Calculations on NiTi4N3 (space group P63/mmc) with PBE yield a modulus of elasticity in shear of 93 GPa and a modulus of elasticity of 245 GPa.

Calculations on CaNiO3 (space group R-3c) with HSE06 yield a calculated minimum direct band gap of 0.58 eV.

Calculations on orthorhombic BeRbPO4 (space group Pna2_1, orthorhombic) with r2SCAN yield a total magnetic moment per atom of 0.0 μB per atom.

With BEEF-vdW, we obtain for rhombohedral Be2Ta2C3 (space group R-3m, rhombohedral) (compare: mixture) a BEEF-vdW formation energy of -0.399 eV atom⁻¹, a Bayesian error estimate for the energy of formation (BEEF-vdW) of 0.174 eV atom⁻¹, a spread in the energy relative to the mixture of competing phases of 14 meV/atom and a fraction of ensemble samples in which its formation from the competing phases is energetically favourable of 9 %.